First-principles data

Calculations on intermetallic MnCo2In3 [P4/mmm, tetragonal] with r2SCAN yield a mean density of states in a window of roughly ±0.4 eV centred on E_F of 0.723 states/eV per atom, a spin polarization near the Fermi level of -52.71 % and a highest spin moment of any atom of 3.887 μB. Calculations on BeZn2CdSeTe3 [Pm, monoclinic] with r2SCAN yield a mean high-frequency relative permittivity of 7.271 and a polarization-averaged long-wavelength refractive index of 2.696. With r2SCAN, we obtain for Ti4GaSnN2 (titanium gallium tin nitride) [P-6m2, hexagonal] a mean density of states in a window of roughly ±0.2 eV centred on E_F of 0.524 states/eV per atom. Calculations on In3GaNSb3 [R3m, rhombohedral] with r2SCAN yield a mean density of states in a window of roughly ±0.2 eV centred on E_F of 0.144 states/eV per atom. With vdW-DF3-opt2, we obtain for Cu2Ga2Se3Te [C2, monoclinic] (+1.2% shear strain between [100] and [010]) (remark: doubtful: the gap is so narrow that the bands may be crossed or inverted) a calculated bandgap of 0.1 eV. With TASK, we obtain for Rh4Bi4SeS3 [R3, rhombohedral] (remark: doubtful) an average electron effective mass of 0.47 m_0. Calculations on CaAgAsO4 [Cmcm, orthorhombic] with HSE06 yield an atomic volume of 14 Å³/atom. With WC, we obtain for intermetallic SrCaAuBi [F-43m, cubic] (remark: doubtful: the gap is so narrow that the bands may be inverted) an average electron effective mass of 0.42 m_0. Calculations on ZrNbGaC (zirconium niobium gallium carbide) [P-6m2, hexagonal] with PBEsol yield a C33 of 257.8 GPa, a C44 of 117.2 GPa, a polycrystalline Poisson's ratio ν (Hill average) of 0.254, an isotropic aggregate V_P of 6.390 km/s, a transverse elastic wave velocity in the polycrystal of 3.670 km/s and a Debye temperature from elastic constants of 489.7 K. With HSE12s, we obtain for intermetallic CaMg2Al2 [I4/mmm, tetragonal] a lowest q = 0 optical phonon frequency ν_opt (minus sign if imaginary) of 132.8 cm-1. With r2SCAN+D3(BJ), we obtain for WOCl4 [P-1] (remark: without LO-TO splitting) an ω_max(Γ) of 1048 cm-1. Calculations on La4N2S3 [C2/c] (+3% uniaxial strain along [010]) with r2SCAN yield an a-axis lattice constant of 12.93 Å, a lattice parameter b of 10.43 Å, a cell parameter along the c axis of 6.410 Å, a density of 5.221 g/cm³, an avg. NN distance r_NN of 2.547 Å and a distance from nitrogen to the closest atom in its first coordination shell of 2.339 Å. With r2SCAN, we obtain for intermetallic ZrTi3Ag4In4 [P-43m, cubic] a ΔH_f of 0.0 eV per atom. In experiments on MgSiO3 (enstatite, Pbca), the band gap is 8.8 eV (300 K, normal-incidence specular reflectance). With GW (G₀W₀@r2SCAN), we obtain for MgSiO3 [P21/m, monoclinic] a calculated bandgap of 8.2 eV. With HSE12s, we obtain for Zr2Te [P-3m1] a calculated bandgap of 0.0 eV. With mBEEF, we obtain for intermetallic VCo3Ga2 [Cmmm, orthorhombic] a net spin moment of 0.4 μB/atom.